With PBEsol, we obtain for vacancy-ordered double perovskite potassium hexachlorotitanate (-0.8% uniaxial strain along [110]) a total energy per atom referenced to zero strain of 0.166 meV per atom and a uniaxial stress σ (positive in tension) of -0.182 GPa.
With SevenNet-l3i5 (machine-learned potential), we obtain for CoAgCu2Al6 (P3m1, No. 156) (+1.6% uniaxial strain along [0001], other dimensions held) a total energy per atom referenced to zero strain of 1.625 meV per atom and a uniaxial stress σ (positive in tension) of 2.037 GPa.